First-principles data

When Zn on Hf's site near the interface of amorphous HfO2 on amorphous InGaZnO4 (5.5 Å into the amorphous HfO2 from interface 2, at a site bonded to 7 O) is calculated with TASK (remark: one site in one model; involves a charge at which the stack's own anions bond to each other; the same calculation in HSE06 missed its lab check), the effective correlation energy U (charge -1) is -0.24 eV.
When Hf on Si's site near the interface of monoclinic HfO2(001) on amorphous SiO2 (site in the amorphous SiO2 film, 1.6 Å off interface 2, CN = 4 (O)) is calculated with HISS (remark: one site in one model; includes a wider rearrangement of the stack; its depth differs with its charge; the same calculation in HSE06 missed its lab check), the effective correlation energy U (charge 0) is 6.19 eV.
When a Si vacancy defect near the (001) Si/Si2N2O interface (depth 3.5 Å in Si (interface 2), site coordinated by 4 Si) is calculated with TASK (remark: one site in one model; a nearby site is lower; a lower state of another sort isn't counted; includes a wider rearrangement of the stack; its rebonding leaves an atom further out short of a bond; not converged with the cell's size; the same calculation in HSE06 missed its lab check), the effective correlation energy U (charge +1) is 0.86 eV.
We ran TASK on an O vacancy near the interface of SiO2 on the polar faces of 4H-SiC (model 3) (3.2 Å into the amorphous SiO2 from interface 1, the Si face, (0001), of 4H-SiC against SiO2, at a site bonded to 2 Si) (remark: one site in one model; the same calculation in HSE06 missed its lab check) and found that its effective correlation energy U (charge +1) is -1.66 eV, its effective correlation energy U (charge 0) is 7.11 eV and its effective correlation energy U (charge -1) is -2.28 eV.
When interstitial H near the Si(111)/Si3N4 interface (0.1 Å from interface 2 in a-Si3N4, bonded to 1 N for q = +1 and to 1 Si for q = -1) is calculated with HSE (remark: one site in one model; this method missed its lab check), the effective correlation energy U (charge 0) is 0.05 eV.
We ran HISS on a Ga vacancy near the interface of SiO2 on the polar faces of Al0.25Ga0.75N (1.2 Å into the Al0.25Ga0.75N from interface 2, the N face, (000-1), of Al0.25Ga0.75N against SiO2, at a site bonded to 4 N) (remark: one site in one model; the defect moves or rebonds away from this site; includes a wider rearrangement of the stack; not converged with the cell's size; the same calculation in HSE06 missed its lab check) and found that its effective correlation energy U (charge +3) is 0.62 eV, its effective correlation energy U (charge +2) is 1.01 eV, its effective correlation energy U (charge 0) is -0.25 eV and its effective correlation energy U (charge -1) is 0.02 eV.
When interstitial O near the interface of HfO2/SiO2 on Si(110) (1.1 Å into the amorphous HfO2 from interface 3, the second interface of SiO2 with HfO2, bonded to 3 Hf + 1 O at charge 0, bonded to 2 Hf at charge -2) is calculated with r²SCAN (remark: one site in one model; its depth differs with its charge; the same calculation in HSE06 missed its lab check), the effective correlation energy U (charge -1) is 0.06 eV.
We ran HSE on interstitial C near the interface of SiO2 on Si(001) (model 2) (1.3 Å into the Si from interface 1, bonded to 3 Si at charge +1, bonded to 3 Si at charge -2) (remark: one site in one model; its rebonding leaves an atom further out short of a bond; this method missed its lab check) and found that its effective correlation energy U (charge -1) is 0.00 eV.
We ran HISS on a near-interface O interstitial at Al2O3 on GaN(0001) (2.2 Å into the GaN from interface 1, the Ga face, (0001), of GaN against Al2O3, bonded to 4 Ga at charge +2, bonded to 3 Ga at charge -2) (remark: one site in one model; includes a wider rearrangement of the stack; the defect moves or rebonds away from this site; its depth differs with its charge; the same calculation in HSE06 missed its lab check) and found that its effective correlation energy U (charge +1) is 0.86 eV and its effective correlation energy U (charge 0) is 1.60 eV.
When an O vacancy near the interface of a-Al2O3 on In2O3(001) in the bixbyite (Ia-3) structure (distance to interface 2 = 1.1 Å, in a-Al2O3, nearest neighbors 3 × Al, 1 × In) is calculated with HSE (remark: one site in one model; a nearby site is lower; a lower state of another sort isn't counted; not converged with the cell's size; a charge may be bound only by the small cell; a lower structure may be missing; this method missed its lab check), the effective correlation energy U (charge +1) is -1.01 eV.
We ran TASK on an O vacancy in the interfacial region of orthorhombic Hf0.5Zr0.5O2(100) on amorphous Al2O3 (distance to interface 1 = 0.7 Å, in a-Al2O3, nearest neighbors 2 × Al, 1 × Hf) (remark: one site in one model; a lower structure may be missing; the same calculation in HSE06 missed its lab check) and found that its effective correlation energy U (charge +1) is 0.47 eV.
When a Si vacancy defect near the (001) Si/Si4O5N2 interface (1.0 Å from interface 1 into the Si, bonds to 1 O and 3 Si) is calculated with HISS (remark: one site in one model; a nearby site is lower; a lower state of another sort isn't counted; not converged with the cell's size; the same calculation in HSE06 missed its lab check), the effective correlation energy U (charge -1) is 0.36 eV.
We ran HISS on a near-interface V_Si at Al2O3/4H-SiC(0001) (in 4H-SiC, 5.9 Å from interface 1 on the Si face (0001) facing Al2O3, bonded to 4 C) (remark: one site in one model; the same calculation in HSE06 missed its lab check) and found that its effective correlation energy U (charge -2) is 0.31 eV and its effective correlation energy U (charge -3) is 0.50 eV.
When V_Ga close to the coherent Al0.5Ga0.5N/GaN(0001) heterointerface, Al0.5Ga0.5N strained to GaN (4.1 Å deep on the Al0.5Ga0.5N side of interface 1 with Ga-polar (0001) GaN, 4 N neighbours) is calculated with HISS (remark: one site in one model; the same calculation in HSE06 missed its lab check), the effective correlation energy U (charge -1) is 0.54 eV and the effective correlation energy U (charge -2) is 0.42 eV.
When V_P close to the coherent In0.5Ga0.5As/InP(001) heterointerface, In0.5Ga0.5As strained to InP (8.2-Å depth into InP relative to interface 1, bonded to 4 In atoms) is calculated with r²SCAN (remark: one site in one model; the same calculation in HSE06 missed its lab check), the effective correlation energy U (charge 0) is -0.14 eV and the effective correlation energy U (charge -1) is 0.82 eV.
When O_i near the a-ZrO2/a-Al2O3 interface (depth 4.4 Å in amorphous ZrO2 measured from interface 2, bonds to 2 O and 1 Zr in the +2 charge state and to 3 Zr in the -2 state) is calculated with HSE (remark: one site in one model; this method missed its lab check), the effective correlation energy U (charge +1) is 0.95 eV and the effective correlation energy U (charge 0) is 0.67 eV.